Computed values

## (2×1) Si(100) with one hydrogen atom chemisorbed on each atom of the surface dimers, etch step (*Si)2(*SiH)SiI + I2(g) → (*Si)(*SiH)SiI2 + *SiI (I2 breaking the Si-Si back bond), 1.18 nm² slab model
r2SCAN+rVV10 results
length of the new Si-I bond in the product (shorter of two): 2.57 Å
length of the new Si-I bond in the product (longer of two): 2.58 Å